Simulation summary

r²SCAN+rVV10 on rescaled rev-vdW-DF2 geometries predicts that outward diffusion of B at the stepped Ir(211) surface (1.4 B atoms/nm², from its most stable site up to 2.15 Å deep to that on the surface) (remark: not checked against measurements; the saddle leads to a state with a displaced host atom) has an overall classical barrier height (ZPE excluded) of 0.57 eV. r²SCAN+rVV10 on rescaled rev-vdW-DF2 geometries predicts that inward diffusion of B at the Si-terminated hexagonal MoSi2(10-11) surface (1.4 B atoms/nm², from its most stable site on the surface to that up to 2.15 Å deep) (remark: not checked against measurements) has an overall classical barrier height (ZPE excluded) of 1.31 eV.